Computed values

gaseous SnHMe, name: hydrido(methyl)tin / binary-encounter-Bethe (BEB) theory on G0W0 levels//ωB97X-D3(BJ) (remark: this method missed its lab check) / peak electron-impact total ionization cross section (TICS) 8.72 Å²
gas-phase ligand exchange Mo(CH2CHCH2)Cp(CO)2 + SiH3N(CH3)2 → Mo(N(CH3)2)Cp(CO)2 + SiH3CH2CHCH2 / transition-state theory with Eckart tunneling on ωB97M-V//ωB97X-D3(BJ) (remark: not checked against measurements; a lower saddle may exist) / log10 P<sub>rxn</sub> (per collision, T = 100 °C, high-pressure limit) -34.2 / log10 P<sub>rxn</sub> (per collision, T = 200 °C, high-pressure limit) -28.6 / log10 P<sub>rxn</sub> (per collision, T = 300 °C, high-pressure limit) -24.9 / log10 P<sub>rxn</sub> (per collision, T = 400 °C, high-pressure limit) -22.3
breaking of the Si-Ge bond in a cluster model of SiGe, SiH<sub>2</sub>(GeH<sub>3</sub>)-GeH<sub>3</sub>, by HF with H<sub>3</sub>O⁺ participation in the aqueous phase, 3 extra explicit H2O, [preassociated etchant] = 1 M, associative mechanism / LC-ωPBE-D3(BJ)/SMD//B3LYP-D4 (remark: this method missed its lab check; no saddle was found, so a constrained structure stands in for it; in ωB97M-V/SMD it lies below a neighboring minimum, so is no barrier from that side) / Gibbs free energy of TS2 (Si–Ge bond cleavage) relative to the separated reactants at 25 °C 150.0 kJ/mol
CMo (P-6m2), Si diffusing by the vacancy mechanism, occupying the C lattice site, associated with a missing C atom / HSE06 on r2SCAN geometries (remark: not checked against measurements; a hybrid on so coarse a k-mesh is unreliable in a metal; activation energies built on it missed their lab check) / activation energy for migration within the (001) plane 2.66 eV
a-Al<sub>2</sub>O<sub>3</sub> with OH coverage of 7.2 nm⁻², surface O atom (bonded to 3 Al; accepting an H bond from O; 2.9 Å below the adsorbate-free surface's top heavy atom) beside the adsorbed product of the step O-H* + TiCl4 → O-TiCl3* + HCl, adsorption density 0.90 nm⁻² / r2SCAN ΔSCF on r2SCAN+rVV10 geometries (remark: its lab check passed, but had no case like this; one small patch, and a learned potential made the glass; the surface is metastable, as it has a lower form; the product may have lower forms) / BE(O 1s) relative to E<sub>vac</sub> of the surface prior to adsorption (single-line experimental calibration) 535.98 eV / O 1s core-level shift with respect to the substrate line -0.05 eV / O 1s initial-state shift vs. the substrate line -0.08 eV / final-state term of ΔE<sub>B</sub>(O 1s) relative to the substrate peak 0.03 eV
amorphous gallium zinc oxide with an atomic Ga:Zn ratio of 1:1, O atom (neighbours Ga at 1.79 Å (which has 4 O), Zn at 1.92 Å (4 O), Zn at 1.97 Å (4 O); 2.52 Å from the defect) at an O vacancy holding one H (charge -1; as H on metal; the missing O was bonded to 2 Ga and 1 Zn; nearest metals Ga at 1.2 Å, Ga at 1.8 Å, Zn at 2.1 Å, Ga at 3.4 Å and Ga at 3.7 Å) / LAK ΔSCF on r2SCAN geometries (remark: not checked against measurements; a learned potential made the glass; metals trap two of the electrons; without the cell's charged background, about 0.2 eV higher per unit of positive charge) / XPS chemical shift ΔE<sub>b</sub> of the O 1s level relative to its mean in the defect-free film -0.24 eV
monoclinic O<sub>2</sub>Zr (P2<sub>1</sub>/c), defect pair of a Hf dopant on a Zr site and a vacant O site, charge 0, on the O site with 4 Zr at 2.15 to 2.27 Å, atom: Hf with 6 O at 2.02 to 2.24 Å, part of the defect / r2SCAN (remark: the vacancy's electrons may be shared out unevenly) / QTAIM atomic charge of Hf in the ground state 2.50 e
Rh_i in amorphous AlN, -1 charge state, Fermi level at the middle of the gap, averaged over supercells using the most stable site in each / DD-PBE0 on r2SCAN geometries (remark: not checked against measurements; a learned potential made the glass) / E<sub>sol</sub> (ref. free Rh atom) -3.08 eV
the aqueous cleavage of the Si-C bond of SiF3-C6H5 (a cluster model of a low-k film, as made or after a plasma) by acid hydrolysis with H3O⁺, 3 further explicit waters, etchant at 1 mol/L, associative path / LC-ωPBE-D3(BJ)/SMD//B3LYP-D4 (remark: this method missed its lab check; probably too high, as the hydronium must stay beside the bond) / Δ‡G at 25 °C (greatest increase from the reactants or any preceding local minimum) 146.9 kJ/mol / log10 of the reaction rate per bond in 1/s from the Eyring equation at 25 °C with 1 M etchant -12.9
short-circuited Ru(0001)/Hf<sub>0.5</sub>Zr<sub>0.5</sub>O<sub>2</sub>(111)/Ru(0001) capacitor with a polar Pca2_1 film, 6 cation planes thick, ordered alloy, hcp Ru strained to fit the film, abrupt single-domain model, polarization counted from cubic fluorite, with In in place of all the outermost cations and 1/2 O removed for each outermost cation at its top interface / LDA on r2SCAN+rVV10 geometries (remark: not checked against measurements) / interface-averaged electron Schottky barrier in the up-polarized state minus that in the down-polarized state 0.04 eV / energy difference between the two polarisation directions (upward minus downward) -0.64 J/m^2
a-SiO<sub>2</sub> with 4.1 F/nm², etch step (*O)2SiF2 + CF3(g) → (*O)SiF2• + *OCF3 (CF3• breaking the Si-O back bond, from the O side; once the site has reacted with 1 HF), starting geometry around one Si atom: Si-F bonds of 1.56 and 1.57 Å, Si-O bonds of 1.60 and 1.60 Å, in a cell of 1.45 nm² / transition-state theory on r2SCAN+rVV10 (remark: this method missed its lab check on barriers; one patch of a glass that a learned potential made; one site of one small amorphous model; semilocal DFT tends to lower or remove radicals' barriers; the surface is metastable, as it has a lower form) / log10 of the rate constant (s⁻¹) from the adsorbed state at 25 °C -47.4 / log10 of the rate constant (s⁻¹) from the adsorbed state at 250 °C -22.0 / log10 of the rate constant (s⁻¹) from the adsorbed state at 600 °C -8.4
aqueous cleavage of the Si-O bond of Si(OH)3-OSO2OH (a cluster model of SiO2 in sulfuric acid) by OH⁻ with N(CH3)4⁺, 3 extra explicit H2O, [preassociated etchant] = 1 M, associative mechanism / ωB97M-V/C-PCM//B3LYP-D4 (remark: this method missed its lab check; no saddle was found, so a constrained structure stands in for it) / free-energy change from the separated reactants to the second transition state (Si–O bond scission accompanied by hydrogen transfer) at 25 °C -92.8 kJ/mol